zinc-blende Ge0.5Si0.5 (space group No. 216), yttrium dopant on a silicon site, ordered model, charge +1, Y relaxed off the site, no free-carrier scattering, 1e20 defects/cm³ by HSE06 (partly with r2SCAN force constants) + T-matrix and Boltzmann transport (remark: the same calculation in r2SCAN missed its lab check on dopants that give free carriers; rough, as its electronic state depends on the k-points; the real, disordered material conducts heat much less well) -> phononic thermal conductivity kph at 200 K 40.6 W/m·K, phononic thermal conductivity kph at 400 K 24.8 W/m·K, phononic thermal conductivity kph at 600 K 19.6 W/m·K
cubic gallium monoarsenide, aluminum dopant on a gallium site, neutral, 1e20 defects/cm³ by HSE06 (partly with r2SCAN force constants) + T-matrix and Boltzmann transport (remark: the same calculation in r2SCAN missed its lab check) -> phononic thermal conductivity kph at 200 K 61.1 W/m·K, phononic thermal conductivity kph at 400 K 29.5 W/m·K, phononic thermal conductivity kph at 600 K 19.0 W/m·K
zinc-blende carborundum, palladium dopant on a carbon site, charge +2, no free-carrier scattering, 1e20 defects/cm³ by HSE06 (partly with r2SCAN force constants) + T-matrix and Boltzmann transport (remark: the same calculation in r2SCAN missed its lab check on dopants that give free carriers; the defect's scattering is probably a little low; may not be converged in the phonon mesh; from a small supercell, whose images affect the defect strongly) -> phononic thermal conductivity kph at 200 K 246 W/m·K, phononic thermal conductivity kph at 400 K 168 W/m·K, phononic thermal conductivity kph at 600 K 126 W/m·K
zinc-blende indium monophosphide, bismuth dopant on an indium site, neutral, 1e20 defects/cm³ by r2SCAN + T-matrix and Boltzmann transport (remark: this method missed its lab check) -> phononic thermal conductivity kph at 200 K 26.4 W/m·K, phononic thermal conductivity kph at 400 K 15.6 W/m·K, phononic thermal conductivity kph at 600 K 11.0 W/m·K
α-Al2O3 (space group R-3c), Y on Al's site, neutral, 1e20 defects/cm³, averaged over directions by PBEsol (partly with r2SCAN force constants) + T-matrix and Boltzmann transport (remark: the same calculation in r2SCAN missed its lab check) -> phononic thermal conductivity kph at 200 K 42.0 W/m·K, phononic thermal conductivity kph at 400 K 19.7 W/m·K, phononic thermal conductivity kph at 600 K 13.5 W/m·K
carbon (space group No. 227), barium at a substitutional site, neutral, 1e20 defects/cm³ by HSE06 (partly with r2SCAN force constants) + T-matrix and Boltzmann transport (remark: the same calculation in r2SCAN missed its lab check; from a small supercell, whose images affect the defect strongly) -> phononic thermal conductivity kph at 200 K 565 W/m·K, phononic thermal conductivity kph at 400 K 370 W/m·K, phononic thermal conductivity kph at 600 K 343 W/m·K
IGZO (space group No. 160), sodium dopant on an indium site, ordered model, charge -2, no free-carrier scattering, 1e20 defects/cm³, averaged over directions by PBEsol (partly with r2SCAN force constants) + T-matrix and Boltzmann transport (remark: the same calculation in r2SCAN missed its lab check on dopants that give free carriers; the defect's scattering is probably a little low; the change in the bonds probably reaches beyond the atoms calculated; the real, disordered material conducts heat much less well) -> phononic thermal conductivity kph at 200 K 31.8 W/m·K, phononic thermal conductivity kph at 400 K 14.4 W/m·K, phononic thermal conductivity kph at 600 K 9.28 W/m·K
hexagonal gallium mononitride, nickel interstitial, charge +2, 2 unpaired electrons, no free-carrier scattering, 1e20 defects/cm³, averaged over directions by PBEsol (partly with r2SCAN force constants) + T-matrix and Boltzmann transport (remark: the same calculation in r2SCAN missed its lab check on dopants that give free carriers; the defect's scattering is probably a little low; leaves out scattering by the defect's spin or reorientation) -> phononic thermal conductivity kph at 200 K 158 W/m·K, phononic thermal conductivity kph at 400 K 81.5 W/m·K, phononic thermal conductivity kph at 600 K 57.8 W/m·K
wurtzite aluminium nitride, phosphorus dopant on an aluminum site, neutral, 1e20 defects/cm³, averaged over directions by PBEsol (partly with r2SCAN force constants) + T-matrix and Boltzmann transport (remark: the same calculation in r2SCAN missed its lab check) -> phononic thermal conductivity kph at 200 K 176 W/m·K, phononic thermal conductivity kph at 400 K 98.1 W/m·K, phononic thermal conductivity kph at 600 K 71.0 W/m·K
elemental silicon-I, carbon interstitial, neutral, 1e20 defects/cm³ by r2SCAN + T-matrix and Boltzmann transport (remark: this method missed its lab check; rough, as its electronic state depends on the k-points; rough, as an atom is too loosely held to be harmonic) -> phononic thermal conductivity kph at 200 K 94.7 W/m·K, phononic thermal conductivity kph at 400 K 54.6 W/m·K, phononic thermal conductivity kph at 600 K 39.5 W/m·K
bixbyite In2O3 (space group Ia-3), Ca on In's site, C2-symmetric In site, charge -1, no free-carrier scattering, 1e20 defects/cm³ by PBEsol (partly with r2SCAN force constants) + T-matrix and Boltzmann transport (remark: the same calculation in r2SCAN missed its lab check on dopants that give free carriers; the defect's scattering is probably a little low) -> phononic thermal conductivity kph at 200 K 20.6 W/m·K, phononic thermal conductivity kph at 400 K 8.92 W/m·K, phononic thermal conductivity kph at 600 K 5.95 W/m·K
zinc-blende indium monoarsenide (space group No. 216), hafnium dopant on an indium site, charge +1, no free-carrier scattering, 1e20 defects/cm³ by HSE06 (partly with r2SCAN force constants) + T-matrix and Boltzmann transport (remark: the same calculation in r2SCAN missed its lab check on dopants that give free carriers; the defect's scattering is probably a little low) -> phononic thermal conductivity kph at 200 K 24.6 W/m·K, phononic thermal conductivity kph at 400 K 13.5 W/m·K, phononic thermal conductivity kph at 600 K 9.10 W/m·K
rutile tin(IV) oxide (space group No. 136), calcium dopant on a tin site, charge -2, no free-carrier scattering, 1e20 defects/cm³, averaged over directions by HSE06 (partly with r2SCAN force constants) + T-matrix and Boltzmann transport (remark: the same calculation in r2SCAN missed its lab check on dopants that give free carriers; the defect's scattering is probably a little low) -> phononic thermal conductivity kph at 200 K 58.9 W/m·K, phononic thermal conductivity kph at 400 K 28.5 W/m·K, phononic thermal conductivity kph at 600 K 18.9 W/m·K
wurtzite beryllium monoxide (space group No. 186), phosphorus dopant on an oxygen site, neutral, 1 unpaired electron, 1e20 defects/cm³, averaged over directions by PBEsol (partly with r2SCAN force constants) + T-matrix and Boltzmann transport (remark: the same calculation in r2SCAN missed its lab check; leaves out scattering by the defect's spin or reorientation; the change in the bonds probably reaches beyond the atoms calculated; from a small supercell, whose images affect the defect strongly; rough, as an atom is too loosely held to be harmonic) -> phononic thermal conductivity kph at 200 K 133 W/m·K, phononic thermal conductivity kph at 400 K 110 W/m·K, phononic thermal conductivity kph at 600 K 84.4 W/m·K
β-gallia (space group No. 12), carbon dopant on an oxygen site, threefold (two tetrahedral Ga neighbors) O site, neutral, C relaxed off the site, 1e20 defects/cm³, averaged over directions by r2SCAN + T-matrix and Boltzmann transport (remark: this method missed its lab check) -> phononic thermal conductivity kph at 200 K 26.5 W/m·K, phononic thermal conductivity kph at 400 K 12.3 W/m·K, phononic thermal conductivity kph at 600 K 8.13 W/m·K
BN (space group F-43m), Y on B's site, neutral, 1e20 defects/cm³ by r2SCAN + T-matrix and Boltzmann transport (remark: this method missed its lab check) -> phononic thermal conductivity kph at 200 K 324 W/m·K, phononic thermal conductivity kph at 400 K 251 W/m·K, phononic thermal conductivity kph at 600 K 223 W/m·K
magnesium monoxide (space group No. 225), hydrogen interstitial, charge +1, no free-carrier scattering, 1e20 defects/cm³ by HSE06 (partly with r2SCAN force constants) + T-matrix and Boltzmann transport (remark: the same calculation in r2SCAN missed its lab check on dopants that give free carriers; the defect's scattering is probably a little low) -> phononic thermal conductivity kph at 200 K 64.2 W/m·K, phononic thermal conductivity kph at 400 K 33.2 W/m·K, phononic thermal conductivity kph at 600 K 21.7 W/m·K
beta-trisilicon tetranitride, indium dopant on a silicon site, charge -3, In relaxed off the site, like an interstitial beside a vacancy, no free-carrier scattering, 1e20 defects/cm³, averaged over directions by HSE06 (partly with r2SCAN force constants) + T-matrix and Boltzmann transport (remark: the same calculation in r2SCAN missed its lab check on dopants that give free carriers; the defect's scattering is probably a little low; this method makes the pure crystal's conductivity far too high) -> phononic thermal conductivity kph at 200 K 77.8 W/m·K, phononic thermal conductivity kph at 400 K 49.5 W/m·K, phononic thermal conductivity kph at 600 K 38.2 W/m·K
cubic boron monophosphide, antimony dopant on a boron site, charge +1, 1 unpaired electron, no free-carrier scattering, 1e20 defects/cm³ by HSE06 (partly with r2SCAN force constants) + T-matrix and Boltzmann transport (remark: the same calculation in r2SCAN missed its lab check on dopants that give free carriers; leaves out scattering by the defect's spin or reorientation; from a small supercell, whose images affect the defect strongly) -> phononic thermal conductivity kph at 200 K 193 W/m·K, phononic thermal conductivity kph at 400 K 117 W/m·K, phononic thermal conductivity kph at 600 K 90.4 W/m·K
diamond-cubic germanium, lithium at a substitutional site, charge -1, 2 unpaired electrons, no free-carrier scattering, 1e20 defects/cm³ by PBEsol (partly with r2SCAN force constants) + T-matrix and Boltzmann transport (remark: the same calculation in r2SCAN missed its lab check on dopants that give free carriers; leaves out scattering by the defect's spin or reorientation; rough, as its electronic state depends on the k-points; the host's gap nearly or wholly closes in this functional; rough, as an atom is too loosely held to be harmonic) -> phononic thermal conductivity kph at 200 K 24.6 W/m·K, phononic thermal conductivity kph at 400 K 15.6 W/m·K, phononic thermal conductivity kph at 600 K 11.5 W/m·K
B3 aluminium arsenide, iron dopant on an aluminum site, neutral, 5 unpaired electrons, 1e20 defects/cm³ by PBEsol (partly with r2SCAN force constants) + T-matrix and Boltzmann transport (remark: the same calculation in r2SCAN missed its lab check; leaves out scattering by the defect's spin or reorientation) -> phononic thermal conductivity kph at 200 K 61.5 W/m·K, phononic thermal conductivity kph at 400 K 32.7 W/m·K, phononic thermal conductivity kph at 600 K 21.9 W/m·K
cubic aluminium antimonide, oxygen dopant on an antimony site, charge -1, O relaxed off the site, no free-carrier scattering, 1e20 defects/cm³ by HSE06 (partly with r2SCAN force constants) + T-matrix and Boltzmann transport (remark: the same calculation in r2SCAN missed its lab check on dopants that give free carriers; the defect's scattering is probably a little low) -> phononic thermal conductivity kph at 200 K 14.9 W/m·K, phononic thermal conductivity kph at 400 K 10.4 W/m·K, phononic thermal conductivity kph at 600 K 8.34 W/m·K
zinc-blende AlP (space group F-43m), As on Al's site, charge +2, no free-carrier scattering, 1e20 defects/cm³ by r2SCAN + T-matrix and Boltzmann transport (remark: this method missed its lab check on dopants that give free carriers; the defect's scattering is probably a little low) -> phononic thermal conductivity kph at 200 K 84.3 W/m·K, phononic thermal conductivity kph at 400 K 45.8 W/m·K, phononic thermal conductivity kph at 600 K 31.9 W/m·K
zinc-blende ZnSe, boron dopant on a zinc site, charge +1, no free-carrier scattering, 1e20 defects/cm³ by HSE06 (partly with r2SCAN force constants) + T-matrix and Boltzmann transport (remark: the same calculation in r2SCAN missed its lab check on dopants that give free carriers; the defect's scattering is probably a little low) -> phononic thermal conductivity kph at 200 K 20.2 W/m·K, phononic thermal conductivity kph at 400 K 10.4 W/m·K, phononic thermal conductivity kph at 600 K 6.69 W/m·K